DFT results

With GGA-PBEsol, we obtain for the band of the C-C stretch of CH bonded to two C and Hf (2 modes per cell) at the reacting site after the step O-H* + (O)2Hf(C5H5)(NMe2)* → (O)3Hf(C5H5)* + HNMe2 (earlier: HfCp(NMe2)3 binds at O-H and loses NMe2 as HNMe2, then the grafted group loses NMe2 as HNMe2 to another O-H) on amorphous SiO2 with 4.1 OH per nm² (1.5 nm² cell) (remark: one small patch, and a learned potential made the glass; the product may have lower forms) a mean internuclear distance r of the bonds taking part in the stretch of 1.419 angstrom. Calculations on the band of the symmetric C-H stretch of CH3 bonded to C (2 modes per cell) at the reacting site after the step SiH3(NiPr2) → SiH3* + NiPr2* on bare Ru(0001) (1.0 nm² cell) with r2SCAN+rVV10 (remark: the product may have lower forms) yield a mean internuclear distance r of the bonds taking part in the stretch of 1.092 angstrom and a Cartesian force constant of the bonded pair projected onto the bond axis of 30.0 eV/Å². Calculations on the band of the Mo-N stretch of NH bonded to two Hf and Mo (mixed with the skeletal bend at Hf bonded to N and five O; one mode per cell) at the reacting site after the step N-H* + MoO2Cl2 → N-MoO2Cl* + HCl on monoclinic HfO2(001) after amination, bearing bridging NH2 at 3.8 nm⁻² and bridging OH at 3.8 nm⁻² (1.1 nm² cell) with rev-vdW-DF2 (remark: the product may have lower forms) yield a mean internuclear distance r of the bonds taking part in the stretch of 2.069 angstrom. Calculations on the band of the Hf-O stretch of O bonded to Hf and Si (mixed with the motion of the slab's own bonds; Si-O stretch of O bonded to Hf and Si; one mode per cell) at the reacting site before the step O-H* + O-HfCl3* → (O)2HfCl2* + HCl (earlier: HfCl4 binds at O-H and loses Cl as HCl) on dimerized Si(100)-(2×1) slab with one Si–OH and one Si–H bond per dimer (all Si–OH on the same side of the row) (1.2 nm² cell) with rev-vdW-DF2 yield a mean internuclear distance r of the bonds taking part in the stretch of 1.930 angstrom.